First-principles data

Crystal; Method; Density [g/cm^3]; Decomposition energy (negative if stable) [meV per atom]; expt.
cubic GaSb; DFT-LDA; 5.75; -127; density 5.619 g/cm³ (sphalerite)